Computed values

- gas-phase reaction of NiCl₂ with N₂H₄ giving the oxidative-addition product Ni(NH₂)₂Cl₂: PW6B95-D3(BJ)//ωB97X-D3(BJ) (remark: the same calculation in ωB97M-V missed its lab check on activation energies; spin-contaminated) ΔHTS (T = 298 K, triplet, step 2/2, rel. to separated reactants) 92.7 kJ/mol
- bare, unpassivated (101̄0) GaN, surface Ga atom (bonded to 3 N, and to N of the adsorbate; level with the adsorbate-free surface's top heavy atom; Ga-N 1.86 to 1.96 Å, Ga-adsorbate N 2.01 Å) beside intact adsorbed Sn(NMe2)4, θ = 1.01 nm⁻²: r2SCAN on r2SCAN+rVV10 geometries Bader atomic charge q(Ga) in the electronic ground state 1.62 e, final-state partial charge on Ga from Bader analysis, including the charge of the core hole 1.93 e
- cleavage reaction Si₂H₆(a) → 2 SiH₃(a) on the (CH₃)₃CN-covered Mo(110) facet (1.7 (CH₃)₃CN per square nanometre), simulation cell of 1.75 nm² in the surface plane: r2SCAN+rVV10//rev-vdW-DF2 (remark: the same calculation in rev-vdW-DF2 missed its lab check on clean surfaces' barriers; the path may rise further; only an estimate, as no saddle converged; further bonds break past the saddle) saddle-point energy with respect to the gaseous reactant 0.04 eV
- bixbyite In2O3 (Ia-3), Si on In's site next to Zn on In's site, charge 0, on the In site with 6 O at 2.13 to 2.23 Å, atom: Si with 4 O at 1.65 to 1.70 Å, part of the defect: DFT-r2SCAN ground-state q_Bader(Si) 3.18 e
- non-crystalline In-Ga oxide of metal composition In:Ga = 1:5, Ga atom (bonded to 4 O; 3.61 Å from the defect) at an O vacancy (charge +2; the missing O was bonded to 1 In and 2 Ga; nearest metals Ga at 2.1 Å, Ga at 2.4 Å, In at 2.5 Å, Ga at 3.6 Å and Ga at 3.6 Å): LAK on r2SCAN geometries (remark: such values missed their lab check; a learned potential made the glass; includes a lasting rearrangement of the glass) C_Q (e²qQ/h) of ⁷¹Ga -21.7 MHz
- Al-terminated Ni₂Al₃(101̄1) with an adlayer of CO, simulation cell of 1.21 nm² in the surface plane: optB88-vdW//rev-vdW-DF2 (remark: not checked against measurements; a forced packing, past saturation) E_ads per adsorbate at 13.2 nm⁻² (average, negative = bound) -0.69 eV
- Ir (iridium) (Fm3̄m), vacancy-assisted yttrium migration, occupying the Ir lattice site, associated with a missing Ir atom: PBEsol on r2SCAN geometries (remark: the same calculation in r2SCAN missed its lab check on differences between solutes) intrinsic diffusion activation energy (equilibrium vacancies) 4.08 eV, diffusion activation energy at constant vacancy concentration 2.24 eV
- diffusion of the pair of substitutional Sn and a vacancy on Al sites along the (112)[1-10] symmetric tilt grain boundary in θ-CuAl2: DFT-PBEsol (remark: not checked against measurements; a lower path may exist) [11̄0] migration barrier 1.40 eV, [111̄] migration barrier 1.40 eV, migration barrier along the easiest direction, referenced to bulk 0.69 eV, migration barrier in the easiest direction minus the bulk's, plus the segregation energy -0.48 eV
- WS₂ (tungsten disulfide), primary S recoil, 2H, 3-fold W-coordinated, 150 atoms at 0 K, r2SCAN+rVV10 cell, knock-on direction ~3° off [0001], 47° off a bond direction, 0.2 Å miss distance to the S atom 3.1 Å downstream, E_PKA = 35.7 eV, one trajectory: DFT-r2SCAN (remark: not checked against measurements) E_stored (relaxed defect configuration) 6.51 eV
- (B, F) co-doped anatase TiO₂ (1 B_Ti + 1 F_O in 16 f.u.), minimum-energy configuration among those examined, at zero applied stress: r2SCAN+rVV10 (remark: this method missed its lab check; the rutile cell can't hold a distortion that may lower it; these methods wrongly put other TiO2 phases below rutile) energy relative to rutile 25.6 meV per formula unit
- Ge₄SeS₃ (P1̄), barium incorporated on the germanium sublattice (BaGe), alloy with ordered site occupancy, 2i crystallographic site with 3 adjacent sulfur atoms, 2.44 Å away on average: DD-RSH-CAM nearest-neighbour Ba–S distance, charge state 0 3.00 Å, off-center displacement of Ba (charge state 0) 0.49 Å
- α-quartz SiO2 (P3221), Cd on Si's site, charge -1, spin 1/2, about C1 symmetry, nucleus: Si with 4 O at 1.60 to 1.66 Å, 1.66 Å from the atom with the most spin: DFT-HSE06 (remark: the isotropic part lacks core polarization) ²⁹Si A-tensor principal component of least magnitude 36.9 MHz, ²⁹Si hyperfine parameter A2 (principal values ordered by magnitude) 39.9 MHz, ²⁹Si A-tensor eigenvalue of greatest magnitude 40.2 MHz
- 4H-SiC (P63mc), interstitial Ru, 4H polytype, charge -1, spin 1/2, about C1 symmetry, nucleus: C with 4 Si at 1.85 to 1.89 Å, 4.7 Å from the atom with the most spin: DFT-HSE06 isotropic HFCC for ¹³C 22.3 MHz, ¹³C anisotropic hyperfine parameter b (A∥ = a + 2b) 1.99 MHz, spin density integrated over the atom's Voronoi cell 0.020 electrons, net s-electron spin within the atom's projector augmented-wave sphere 0.003 electrons, spin-up minus spin-down p occupation in the atom's PAW sphere 0.010 electrons
- diamond cubic Si (Fd-3m), Au on Si's site next to interstitial Li, charge +1, spin 3/2, about C3v symmetry, nucleus: Si with 4 Si at 2.34 to 2.40 Å and 1 Li at 2.45 Å, 4.02 Å from the atom with the most spin, mean of 3 alike: r2SCAN on HSE06 geometries (remark: the ground state is unsure) spin density integrated over the atom's Voronoi cell 0.042 electrons
- reaction NiCp(NO)* + H* → Ni(NO)* + CpH* on Ni(111): harmonic transition-state theory on r2SCAN+rVV10//rev-vdW-DF2 (remark: the same calculation in rev-vdW-DF2 missed its lab check on barriers; the path's real top is probably higher; only an estimate, as no saddle converged) log10 of the forward rate constant in s⁻¹ at 200 °C, per site at unit coverages -1.7, log10 of the forward rate constant in s⁻¹ at 300 °C, per site at unit coverages 0.7, log10 of the forward rate constant in s⁻¹ at 400 °C, per site at unit coverages 2.5
- short-circuited TiN(111)/Hf₀.₅Zr₀.₅O₂(001)/TiN(111) capacitor with a polar Pca2_1 film and Ti-terminated electrodes, 8 cation planes thick, ordered alloy, rock-salt TiN strained to the film, abrupt single-domain model, polarization relative to cubic fluorite, Mo in place of the metal of the electrode's first plane at the top interface, polarized away from the top interface: r2SCAN+rVV10 (remark: not checked against measurements; the film became distorted at an interface) Ez in the film (+z along the out-of-plane polarization) -5.6 MV/cm
- transition state of the gas-phase ligand exchange Rh(EtCp)(CO)2 + AlCl3 → RhCl(CO)2 + Al(EtCp)Cl2, elementary reaction 1 of 2 in the spin-singlet route: ωB97X-D3(BJ) Rh–C separation for the bond that undergoes scission in the reaction 2.23 Å, Mayer bond order for the rhodium–carbon bond that undergoes cleavage in the reaction 1.18, Al–Cl separation for the bond that undergoes scission in the reaction 2.17 Å, Mayer bond order for the aluminum–chlorine bond that undergoes cleavage in the reaction 0.88, r(Rh–Cl) for the bond made in the reaction 2.92 Å, Mayer bond order of the new Rh–Cl bond made by the reaction 0.25
- non-crystalline In-Zn oxide of metal composition In:Zn = 1:1, O atom (neighbours Zn at 2.04 Å (which has 5 O), In at 2.11 Å (6 O), In at 2.18 Å (3 O), In at 2.23 Å (6 O); 3.4 Å from the defect) at an O vacancy (charge 0; the missing O was bonded to 2 In and 2 Zn; nearest metals In at 1.4 Å, Zn at 1.7 Å, In at 2.6 Å, Zn at 2.7 Å and Zn at 3.0 Å): LAK with a full core hole on r2SCAN geometries (remark: such values missed their lab check; a learned potential made the glass; it may ionize in a larger cell) O K-edge XANES onset shift (same atom, with defect minus without) -0.22 eV, ΔE_centroid (O K-edge XAS, relative to the same atom without the defect) 0.20 eV
- amorphous In-Ga-Zn oxide (In:Ga:Zn = 3:1:1), In atom (bonded to 6 O; 2.81 Å from the defect) at interstitial H (charge +1; as a hydroxyl; nearest metals In at 2.6 Å, Ga at 2.7 Å, In at 2.7 Å, In at 2.8 Å and In at 2.8 Å): DFT-r2SCAN (remark: not checked against measurements; a learned potential made the glass; without the cell's charged background, about 0.2 eV higher per unit of positive charge; with the core hole its sign may differ) In 1s XPS binding energy shift (initial-state approximation) referenced to the mean of all In sites in the defect-free film 0.17 eV, initial-state chemical shift of the In 1s XPS binding energy from the same atom's defect-free value 0.28 eV
- Rh (Fm-3m), H-N pair (interstitial H and interstitial N), 108-site supercell, 4.66 Å apart, sharing no host neighbours, H beside 6 Rh, N beside 6 Rh: RPBE on rescaled r2SCAN geometries (remark: not checked against measurements) binding energy Eb (positive values indicate an attractive interaction) -0.012 eV
- gas-phase protolysis Mo(CH2CHCH2)Cp(CO)2 + H2O2 → Mo(OOH)Cp(CO)2 + CH3CHCH2: transition-state theory with Eckart tunneling on PBE0-D3(BJ)//ωB97X-D3(BJ) (remark: the same calculation in ωB97M-V missed its lab check on rates; part of the path wasn't followed, so the barrier may be higher) decadic logarithm of the reaction rate constant in cm³ per molecule per second at 100 °C in the high-pressure limit -26.4, decadic logarithm of the reaction rate constant in cm³ per molecule per second at 200 °C in the high-pressure limit -23.9, decadic logarithm of the reaction rate constant in cm³ per molecule per second at 300 °C in the high-pressure limit -22.2, decadic logarithm of the reaction rate constant in cm³ per molecule per second at 400 °C in the high-pressure limit -20.9
- monoclinic HfO2 (P21/c), Ca on Hf's site next to Nb on Hf's site, charge -2, spin 1/2, about C1 symmetry, nucleus: Hf with 7 O at 2.04 to 2.24 Å, 3.59 Å from the atom with the most spin: r2SCAN on HSE06 geometries (remark: hardly checked against measurements for such a metal; the isotropic part lacks core polarization) A_iso(¹⁷⁷Hf) 4.83 MHz, ¹⁷⁷Hf anisotropic hyperfine parameter b (A∥ = a + 2b) 0.22 MHz
- added Co atom in a-MgSiO₃, q = 0, ensemble mean over amorphous models, lowest-energy site in each: r2SCAN+rVV10 on r2SCAN geometries (remark: not checked against measurements; a learned potential made the glass; the glass settled further in some cells) solution energy referenced to bulk Co 2.90 eV, dissolution energy with respect to a free Co atom -2.00 eV
- Ir adatom on Pt(100): RPBE (remark: the same calculation in r2SCAN+rVV10 missed its lab check on barriers; functionals disagree on its spin) lowest-barrier direction's hop activation energy 1.280 eV, E_exch, barrier for swapping with a top-layer atom 0.151 eV
- zircon-type ZrSiO₄, phosphorus–nitrogen defect pair (PSi–NO), charge -2, Cs symmetry, local vibrational mode: the 3rd highest of 3, in a phonon gap: PBEsol at r2SCAN's lattice (remark: its lab check passed, but had no case like this) vibrational frequency in the harmonic approximation 736 cm-1
- single W adatom on the Ru(0001) surface alloy with 25 at.% Cu in the outermost layer: r2SCAN+rVV10 (remark: not checked against measurements; the program warned about an electronic state; the slab's magnetism may be an artefact; the added element's arrangement is assumed) lowest-barrier direction's hop activation energy 1.448 eV
- OH-terminated β-Ga₂O₃(010) with 5.8 terminal and 5.8 bridging hydroxyls per nm², surface O atom (bonded to H and Ga, and to Al of the adsorbate; 0.1 Å below the adsorbate-free surface's top heavy atom; one of 2 alike) beside the adsorbed product of the step O-H* + AlMe3 → O-AlMe2* + CH4, θ = 0.73 nm⁻²: r2SCAN on r2SCAN+rVV10 geometries (remark: the product may have lower forms) Bader atomic charge q(O) in the electronic ground state -1.33 e, final-state partial charge on O from Bader analysis, including the charge of the core hole -0.88 e, peak-to-peak variation of the initial-state oxygen 1s shift among like atoms 0.19 eV
- gaseous InCl2(hfac), name: dichloro(hexafluoroacetylacetonato)indium: ωB97X-D3(BJ) net Hirshfeld charge on the In atom 0.67 e, charge on each chlorine atom by Hirshfeld partitioning -0.24 e, Hirshfeld fragment charge of the 1,1,1,5,5,5-hexafluoropentane-2,4-dionato ligand -0.19 e
- C (Fd-3m), Be on C's site next to Be on C's site, charge 0, spin 1, about C3v symmetry, nucleus: C with 3 C at 1.51 to 1.52 Å and 1 Be at 1.77 Å, with the most spin, mean of 3 alike: PBEsol on HSE06 geometries isotropic HFCC for ¹³C 29.5 MHz, ¹³C anisotropic hyperfine parameter b (A∥ = a + 2b) 13.7 MHz, spin density integrated over the atom's Voronoi cell 0.233 electrons
- bare, unpassivated (100) TiN, Al atom (in C4H10Al; bonded to 2 C, and to N and Ti of the surface) of the adsorbed product of the step AlEt3 → AlEt2* + Et*, θ = 0.86 nm⁻²: PBEsol ΔSCF on r2SCAN+rVV10 geometries (remark: its lab check passed, but had no case like this; its calibration, in a metal, may not carry over; the product may have lower forms) Al 2p3/2 binding energy (referenced to the Fermi level, calibrated to one measured line) 72.48 eV
- non-crystalline Ga-Zn oxide of metal composition Ga:Zn = 1:5, O atom (bonded to 2 Ga and 2 Zn; 2.67 Å from the defect) at an O vacancy holding one H (charge -1; as H on metal; the missing O was bonded to 1 Ga and 3 Zn; nearest metals Ga at 1.6 Å, Zn at 1.7 Å, Zn at 2.1 Å, Zn at 2.2 Å and Zn at 3.0 Å): HSE06 on r2SCAN geometries (remark: such values missed their lab check; a learned potential made the glass; it may ionize in a larger cell; metals trap two of the electrons, and in HSE06 such forms are almost never as stable as charge +1) nuclear quadrupole coupling constant C_Q of ¹⁷O 3.65 MHz
- (111) surface of germanium with one F atop every top-layer Ge atom, etch step (*Ge)GeF3 + Cl2(g) → *GeCl + GeClF3(g) (Cl2 breaking the last Ge-Ge back bond; once the site has reacted with 2 F2), lateral cell area of 1.25 nm²: RPBE//r2SCAN+rVV10 (remark: not checked against measurements; an adsorbed atom starts beneath the surface) reaction energy from the separated reactants to the separated products -2.57 eV